DFT results

[PBE] MoNb3O8 [#21], +0.75% uniaxial strain along [001]: calculated electronic band gap = 0.00 eV
[HSE06@PBE] CdPbTe2 [#156] (remark: doubtful: differences from other cells or methods may come from unequal k-meshes, smearings or other settings): calculated electronic band gap = 0.94 eV
[r2SCAN+rVV10] CdIn2O4Si [#164]: calculated electronic band gap = 0.00 eV
[r2SCAN] NiRuSi2 [#26]: calculated electronic band gap = 0.00 eV